{"formula": "monoclinic hafnium oxide", "case": "F_O–N_i complex, defect charge 0, O site with CN = 3, host d(O–Hf) = 2.04–2.14 Å", "xc": "DFT-r2SCAN", "remark": "such values missed their lab check", "initial-state O 1s ΔBE referenced to the defect-free host (1 atom, distance to defect center 3.8 Å, algebraic minimum over 2 nonequivalent sites at that distance) [eV]": -0.04, "initial-state ΔE_B(O 1s) w.r.t. perfect crystal (one atom at r = 3.8 Å from defect center, higher-valued of 2 site types at this r) [eV]": 0.08, "O 1s E_B(defective) − E_B(pristine) in the initial-state picture for an atom 4.2 Å from the defect centre [eV]": -0.08, "O 1s E_B(defective) − E_B(pristine) in the initial-state picture for an atom 4.8 Å from the defect centre [eV]": 0.16, "O 1s E_B(defective) − E_B(pristine) in the initial-state picture for an atom 5.5 Å from the defect centre [eV]": 0.19}
{"formula": "ordered Hf0.5Zr0.5O2", "sg": "Pc", "case": "V_O–V_O complex, polar orthorhombic polymorph, (001) planes occupied alternately by hafnium and zirconium, defect of net charge 0 at the oxygen position 2.12 to 2.24 Å from 2 Hf and 2.15 to 2.26 Å from 2 Zr", "xc": "DFT-r2SCAN", "remark": "such values missed their lab check", "O 1s E_B(defective) − E_B(pristine) in the initial-state picture for an atom 2.3 Å from the defect centre [eV]": 0.15, "initial-state O 1s ΔBE referenced to the defect-free host (1 atom, distance to defect center 2.7 Å, algebraic minimum over 2 nonequivalent sites at that distance) [eV]": 0.05, "initial-state ΔE_B(O 1s) w.r.t. perfect crystal (one atom at r = 2.7 Å from defect center, higher-valued of 2 site types at this r) [eV]": 0.19, "initial-state O 1s ΔBE referenced to the defect-free host (1 atom, distance to defect center 2.9 Å, algebraic minimum over 2 nonequivalent sites at that distance) [eV]": 0.09, "initial-state ΔE_B(O 1s) w.r.t. perfect crystal (one atom at r = 2.9 Å from defect center, higher-valued of 2 site types at this r) [eV]": 0.17, "O 1s E_B(defective) − E_B(pristine) in the initial-state picture for an atom 3.0 Å from the defect centre [eV]": 0.10}